First-principles data

splitting of chemisorbed SiO into oxygen and silicon adatoms on Mo(110) pre-covered by oxygen at 10.7 atoms/nm², 1.12 nm² of surface per periodic cell by rev-vdW-DF2 (remark: the layer has a lower arrangement that the search missed; the saddle has no imaginary mode on a rigid slab; the layer rearranges into a higher form than its reference, and a lower one may exist) → breaking O-Si bond distance at the TS 2.89 Å, q_ads(TS), net Bader charge -1.00 e, ZPE(TS) − ZPE(reactant state) -0.02 eV